Compound & Space group & Case & Functional & Remark & Result \\
\hline
trigonal Hf$_2$TaS$_5$Te & #156 & (0001) biaxial strain, ε = -0.8% & r2SCAN+D3(BJ) & - & density of electronic states g(E) within roughly 0.2 eV on either side of the Fermi level 0.333 states/eV per atom; elastic strain energy 1.512 meV atom⁻¹; average in-plane normal stress (+ tensile, − compressive) -1.385 GPa \\
Hf2IrGe2 & P4/mbm & on the lattice of Ta2IrGe2 & r2SCAN & - & density of electronic states g(E) within roughly 0.2 eV on either side of the Fermi level 0.421 states/eV per atom \\
rhombohedral GeSn$_8$C & #160 & P = 1.5 GPa & PBEsol & - & density of electronic states g(E) within roughly 0.2 eV on either side of the Fermi level 0.228 states/eV per atom \\
cubic YReFe$_4$ & #216 & - & PBEsol & doubtful: two programs disagree under PBEsol & density of electronic states g(E) within roughly 0.2 eV on either side of the Fermi level 1.427 states/eV per atom; degree of spin polarisation around E$_F$ 17.40 %; largest local spin magnetic moment μ$_{spin}$ 1.813 Bohr magnetons \\